According to RPBE//rev-vdW-DF2, the reaction Sc(acac)3(g) + 6 Al(CH3CH(CH2)CH3)3(g) → Al3Sc(s) + 3 Al(CH3CH(CH2)CH3)2(acac)(g) + 6 CH3CH(CH3)CH3(g) + 6 CH3C(CH2)CH3(g) (acac: acetylacetonate) (remark: this method missed its lab check, putting depositions too far uphill) has a reaction energy (electronic) of -3.68 eV, a thermodynamic driving force as ΔG of reaction at 200 °C, each gas at 1 bar of -9.43 eV, a thermodynamic driving force as ΔG of reaction at 300 °C, each gas at 1 bar of -10.57 eV and a thermodynamic driving force as ΔG of reaction at 400 °C, each gas at 1 bar of -11.68 eV.

According to RPBE//rev-vdW-DF2, Ir(acac)(CO)2 adsorbed on Ir(111) precovered with 3.7 NH per nm² (1.61 nm² cell, acac: acetylacetonate) (remark: the same calculation in rev-vdW-DF2 missed its lab check on clean surfaces; the layer rearranges into a higher form than its reference, and a lower one may exist; the search may have missed a lower arrangement of the layer) has an energy of adsorption (negative = exothermic) of -0.32 eV and an adsorption energy difference from the bare surface (positive if weaker) of 0.64 eV.